BaAg$_{2}$Sn$_{3}$ (space group P6/mmm, hexagonal), V$_{\mathrm{Ag}}^{×}$, periodic cell with 36 atoms / r2SCAN meta-GGA / mean radial displacement of the defect's first coordination shell (positive outward): -0.043 angstrom / largest displacement of a host atom: 0.147 angstrom
MgYSc2O (space group P4/mmm), neutral Mg-on-Y antisite, 30-atom cell / r2SCAN meta-GGA / mean radial displacement of the defect's first coordination shell (positive outward): -0.015 angstrom / largest displacement of a host atom: 0.037 angstrom
Cu$_{4}$In$_{3}$Sn (space group Pmm2, orthorhombic), In$_{\mathrm{Sn}}^{×}$, periodic cell with 32 atoms / r2SCAN meta-GGA / mean radial displacement of the defect's first coordination shell (positive outward): 0.018 angstrom / largest displacement of a host atom: 0.031 angstrom
LaZrGe (space group P4/nmm, tetragonal), Zr$_{\mathrm{La}}^{×}$, periodic cell with 24 atoms / r2SCAN meta-GGA (remark: doubtful: the result may have an error that comes from the set-up or the analysis) / mean radial displacement of the defect's first coordination shell (positive outward): -0.054 angstrom
MgCdZn6O8 (space group P3m1), neutral Mg-on-Zn antisite (site 1 of 2), 32-atom cell / r2SCAN meta-GGA / mean radial displacement of the defect's first coordination shell (positive outward): -0.009 angstrom / largest displacement of a host atom: 0.023 angstrom
BaAgBi (space group P-6m2, hexagonal), V$_{\mathrm{Bi}}^{×}$, periodic cell with 24 atoms / r2SCAN meta-GGA / mean radial displacement of the defect's first coordination shell (positive outward): -0.189 angstrom / largest displacement of a host atom: 0.189 angstrom
Ta$_{3}$Ru$_{4}$Cu (space group Pmmm, orthorhombic), V$_{\mathrm{Cu}}^{×}$, periodic cell with 32 atoms / r2SCAN meta-GGA / mean radial displacement of the defect's first coordination shell (positive outward): -0.011 angstrom / largest displacement of a host atom: 0.020 angstrom
Au$_{5}$Ag$_{6}$Cu (space group Immm, orthorhombic), V$_{\mathrm{Au}}^{×}$ (site 3 of 3), periodic cell with 36 atoms / r2SCAN meta-GGA / mean radial displacement of the defect's first coordination shell (positive outward): -0.035 angstrom / largest displacement of a host atom: 0.125 angstrom
Ba$_{2}$Sr$_{3}$InGa$_{5}$ (space group P-6m2, hexagonal), V$_{\mathrm{Ba}}^{×}$, periodic cell with 33 atoms / r2SCAN meta-GGA / mean radial displacement of the defect's first coordination shell (positive outward): -0.061 angstrom / largest displacement of a host atom: 0.510 angstrom
Y$_{8}$GeAs$_{3}$Te$_{3}$ (space group R-3m, rhombohedral), V$_{\mathrm{Y}}^{×}$ (6-fold site), periodic cell with 30 atoms / r2SCAN meta-GGA / mean radial displacement of the defect's first coordination shell (positive outward): -0.012 angstrom / largest displacement of a host atom: 0.109 angstrom
RhPdCu$_{6}$ (space group P4/mmm, tetragonal), Rh$_{\mathrm{Cu}}^{×}$ (next to 8 Cu, 2 Pd and 2 Rh), periodic cell with 32 atoms / r2SCAN meta-GGA / mean radial displacement of the defect's first coordination shell (positive outward): 0.023 angstrom / largest displacement of a host atom: 0.053 angstrom
Cs3RbK2Bi2 (space group P3m1, No. 156), neutral potassium monovacancy (9-fold site), 32-atom cell / DFT (PBEsol) / mean radial displacement of the defect's first coordination shell (positive outward): -0.180 angstrom / largest displacement of a host atom: 0.353 angstrom
NbSe$_{2}$ICl (space group P-1, triclinic), V$_{\mathrm{Cl}}^{×}$, periodic cell with 30 atoms / r2SCAN+D3(BJ) / mean radial displacement of the defect's first coordination shell (positive outward): 0.180 angstrom / largest displacement of a host atom: 0.305 angstrom
ScV4Al8 (space group I4/mmm), neutral V vacancy, 26-atom cell / r2SCAN meta-GGA / mean radial displacement of the defect's first coordination shell (positive outward): -0.009 angstrom / largest displacement of a host atom: 0.097 angstrom
Y$_{4}$SnN$_{2}$S (space group P-6m2, hexagonal), V$_{\mathrm{Y}}^{×}$ (site 1 of 2), periodic cell with 32 atoms / r2SCAN meta-GGA / mean radial displacement of the defect's first coordination shell (positive outward): 0.213 angstrom / largest displacement of a host atom: 0.214 angstrom
TiCu$_{2}$Al (space group P2/m, monoclinic), Al$_{\mathrm{Ti}}^{×}$, periodic cell with 36 atoms / r2SCAN meta-GGA / mean radial displacement of the defect's first coordination shell (positive outward): -0.019 angstrom / largest displacement of a host atom: 0.090 angstrom